First-principles data

NiAuSnSb(11-20) surface (P3m1, #156), 8.2 Å thick film by HSE06 -> theoretical band gap 0.0 eV